First-principles data

Formula	Symmetry	Method	Remark	Result
TlIn2Cl3	Cmcm	vdW-DF-cx	-	ΔH_f -0.96 eV/atom
CaOs2As2	I4/mmm	r2SCAN meta-GGA	-	atomic volume 18.3 A^3/atom
Ge2Se3	Cmc21	r²SCAN+rVV10	-	magnetic moment per atom 0.00 μB/atom
ThCoSi	I41md	r2SCAN meta-GGA	-	max. atomic moment 0.78 Bohr magnetons; magnetisation μ_0M 0.15 T; magnitude of the spin polarisation P at the Fermi energy 1 %; magnetic energy difference ΔE = E_other − E_FM (lowest-energy other order) 10 meV per magnetic atom
BiGeI	R-3m	rev-vdW-DF2	-	atomic volume 36.1 A^3/atom
BaMgSnBi	I4/mmm	r²SCAN+rVV10	-	hyperbolic bandwidth 0.98 eV; metric chroma (C*) 8; CIE 1976 lightness (L*) 63; red–green coordinate a* 0.00; b* color value (+ yellow, − blue) -8; smallest eigenvalue of the plasma frequency tensor 0.30 eV
ThAlB	P63/mmc	r²SCAN+rVV10	-	ΔH_f -0.41 eV/atom
RbTe	P-62m	HSE06 hybrid DFT	-	theoretical direct band gap 1.74 eV
Pt2InSb	Pbcm	r2SCAN meta-GGA	-	crystal density 12.73 g/cm³; ΔE vs. competing phases 14 meV atom⁻¹; cohesive energy E_c 4.64 eV/atom; total DOS at the Fermi energy 0.38 per eV per atom
Cs3AgCl2	P4/mmm	r²SCAN, of the electrons alone, at long wavelengths	-	refractive index 2.027; optical anisotropy Δn 0.288
KLi2Br3	Cmc21	r2SCAN meta-GGA	without LO-TO splitting	top zone-centre optical mode 348 1/cm
sodium thioantimonate(III) (Na3SbS3)	R3c	r²SCAN+rVV10	-	ΔH_f -1.04 eV/atom
Zr7Ir3	P4/mbm	r2SCAN meta-GGA	-	crystal density 9.64 g/cm³; cohesive energy E_c 6.75 eV/atom; total DOS at the Fermi energy 0.672 per eV per atom
NiPdAs4	P21/c	r²SCAN+rVV10	-	atomic volume 16.9 A^3/atom
Li5CdO3	P21/m	HSE06 hybrid DFT	-	ΔH_f -1.65 eV/atom
La4O5Te	I-4m2	HSE06 hybrid DFT	-	ΔH_f -3.29 eV/atom